DFT results

NaSi2BO6 (space group C2, No. 5) / r2SCAN / εs: 5.3
Ba5Bi2O9(O2) (space group Amm2, No. 38) / GW (G₀W₀@HSE06) / calculated band gap: 3.87 eV
dicalcium ferrite (space group Pmmm, No. 47) / r2SCAN+U / calculated smallest valence-to-conduction band separation at the same k-point: 2.28 eV
BiCdO2I (space group I4mm, No. 107) / r2SCAN+rVV10 / D_calc: 7.83 g/cm3 / decomposition energy ΔEd (compound minus competing phases): 28 meV atom⁻¹ / atomization energy per atom: 3.37 eV/atom
Hf2CoP (space group P2_1/m, No. 11) / r2SCAN / cell volume per atom: 16.0 Å³ per atom
hollandite KCr4O8 / r2SCAN+rVV10 / bulk modulus: 164 GPa
BaPbF4 (space group P4/mmm) / r2SCAN / net spin moment: 0.00 μB/atom
HgPtS2 (space group C2/m, No. 12) / r2SCAN+rVV10 / D_calc: 8.93 g/cm3 / atomization energy per atom: 3.59 eV/atom